Task: estimate the DFT-r2SCAN result for calcium pyroantimonate (Ca2Sb2O7) (space group P3_121).
Answer: magnetization M 0.00 μB per atom

Task: estimate the DFT-r2SCAN result for CuBa4N3 (space group P2/m).
Answer: magnetization M 0.01 μB per atom

Task: estimate the DFT-r2SCAN result for CoMnNa2H6 (space group Fm-3m).
Answer: magnetization M 0.60 μB per atom

Q: What does DFT-r2SCAN give for Ru7B3 (space group P63mc)?
A: The magnetization M is 0.00 μB per atom.

Task: estimate the DFT-r2SCAN result for FeB7 (space group Imm2).
Answer: magnetization M 0.00 μB per atom

Task: estimate the DFT-r2SCAN result for VCrN (space group P4/nmm).
Answer: magnetization M 0.00 μB per atom

Task: estimate the r²SCAN+rVV10 result for ZrAsF (space group P-3m1).
Answer: magnetization M 0.00 μB per atom

Task: estimate the DFT-r2SCAN result for GaAg3SiO5 (space group P-4).
Answer: magnetization M 0.00 μB per atom